Calculated properties

Compound	Case	Functional	Remark	Result
bixbyite-structure In2O3(111) surface hydroxylated with 3.4 bridge-bonded OH per nm²	reaction O-H* + GaMe3 → O-GaMe2* + CH4 (first ligand exchange), 1.78 nm² surface cell	r²SCAN+rVV10	-	ZPE correction to the activation barrier, relative to the adsorbed state -0.12 eV; zero-point correction to ETS, with the separated reactants as the zero of energy -0.11 eV; zero-point energy correction to the adsorption energy before reaction 0.01 eV; ZPE(separated products) − ZPE(separated reactants) -0.04 eV
Ge(111), with one H on each top Ge atom	etch step (*Ge)SiI3 + H2O(g) → *GeH + SiI3(OH)(g) (H2O breaking the last Si-Ge back bond), 1.25 nm² cell	r²SCAN+rVV10	-	zero-point energy correction to the barrier relative to the adsorbed reactant -0.02 eV; ZPE correction to ETS (referenced to the separated reactants) 0.01 eV; ZPE correction to the reactant adsorption energy 0.03 eV; ΔE_ZPE (separated reactants → separated products) -0.02 eV
low-cristobalite SiO2(101) with 4.9 NH2 per square nanometre	etch step (*O)2SiF2 + HF(g) + NH3(g) → (*O)SiF3 + *OH + NH3(g) (HF breaking the Si-O back bond, with NH3 as the proton's relay; once the site has reacted with 1 HF), 1.63 nm² surface cell	r²SCAN+rVV10	the saddle covers only part of the step; the surface is metastable, as it has a lower form	zero-point energy correction to the barrier relative to the adsorbed reactant 0.00 eV; ZPE correction to ETS (referenced to the separated reactants) 0.16 eV
hydroxylated rutile SnO2(110), with 4.7 terminal OH and 4.7 bridging OH per nm²	reaction O-H* + ZnEt2 → O-ZnEt* + C2H6 (first ligand exchange), 1.29 nm² cell	r²SCAN+rVV10	charge probably enters the slab's conduction band, so it's sensitive to the k-mesh and method; sensitive to the slab's thickness; the path was followed in a higher electronic state; the surface has already gained unpaired spins	ZPE correction to the activation barrier, relative to the adsorbed state -0.11 eV; zero-point energy correction to the adsorption energy before reaction -0.02 eV
otherwise clean InN(11-20)	reaction C2H5* + H* → C2H6(g) (recombinative desorption) at two bonded surface atoms (In-C2H5 and N-H), 1.40 nm² cell	r²SCAN+rVV10	-	ZPE correction to Ea -0.04 eV; zero-point vibrational energy (ZPVE) correction to the reaction energy for forming the separated products -0.02 eV
otherwise H-covered 4H-SiC(000-1)	reaction C3H8(g) → CH(CH3)2* + H* (dissociative adsorption) at two neighbouring top atoms (bare C and bare C), 0.98 nm² cell	r²SCAN+rVV10	the saddle covers only part of the step	ZPE correction to the activation barrier, relative to the adsorbed state -0.17 eV; zero-point correction to ETS, with the separated reactants as the zero of energy -0.15 eV
(0001) face of beta-Si3N4 bearing 6.0 fluorine atoms and 6.0 NH per square nanometer	ligand transfer F* + In(CH3)3 → CH3* + InF(CH3)2, which hands CH3 to a top Si atom (originally bonded to 3 N and 1 F), 1.50 nm² surface cell	r²SCAN+rVV10	-	ZPE correction to the activation energy from the adsorbed state 0.04 eV; ZPE(TS) − ZPE(separated reactants) 0.08 eV; zero-point correction to the adsorption energy before reaction 0.04 eV; ZPVE correction to ΔE_rxn (separated products relative to separated reactants) 0.04 eV
(100)-oriented HfF4 surface	ligand transfer F* + Zn(CH3)2 → CH3* + ZnF(CH3), which hands CH3 to a top Hf atom (originally bonded to 6 F), 1.52 nm² surface cell	r²SCAN+rVV10	the saddle covers only part of the step; the saddle may be that of another motion	ZPE correction to the activation energy from the adsorbed state -0.01 eV; ZPE(TS) − ZPE(separated reactants) 0.06 eV
(2×1)-reconstructed diamond(100) surface, each dimer carbon bonded to a single H	etch step (*C)2(*CH)CH + CH3(g) → (*C)2(*CH)C• + CH4(g) (CH3• taking H), 1.01 nm² surface cell	r²SCAN+rVV10	-	zero-point energy correction to the barrier relative to the adsorbed reactant -0.06 eV; ZPE correction to ETS (referenced to the separated reactants) -0.05 eV; ZPE correction to the reactant adsorption energy 0.02 eV; ΔE_ZPE (separated reactants → separated products) 0.06 eV
pristine TiN(100) surface	reaction AlEt3 → AlEt2* + Et* (dissociative adsorption), 1.16 nm² surface cell	r²SCAN+rVV10	-	ZPE correction to the activation barrier, relative to the adsorbed state -0.04 eV; zero-point correction to ETS, with the separated reactants as the zero of energy -0.03 eV; zero-point energy correction to the adsorption energy before reaction 0.01 eV; zero-point vibrational energy (ZPVE) correction to the reaction energy of the product relative to the separated reactants -0.01 eV
non-passivated silicon(111)-(2×2) bearing adatoms and rest atoms	etch step CF4(g) → CF3 (on 1 Si) + F (on 1 Si), with the surface's Si-Si parted (CF4 breaking its C-F bond), 1.54 nm² surface cell	r²SCAN+rVV10	-	ZPE correction to the activation energy from the adsorbed state -0.05 eV; ZPE(TS) − ZPE(separated reactants) -0.04 eV; zero-point correction to the adsorption energy before reaction 0.01 eV; zero-point vibrational energy correction to the reaction energy, separated reactants to product 0.00 eV
GaN(10-10) with NH2 on every surface Ga and H on every surface N, one per atom	reaction NH2* + N2H4 → NHNH2* + NH3 (surface group's replacement), 0.99 nm² surface cell	r²SCAN+rVV10	-	ZPE correction to the activation barrier, relative to the adsorbed state -0.08 eV; zero-point correction to ETS, with the separated reactants as the zero of energy 0.00 eV; zero-point energy correction to the adsorption energy before reaction 0.08 eV; ZPE(separated products) − ZPE(separated reactants) -0.05 eV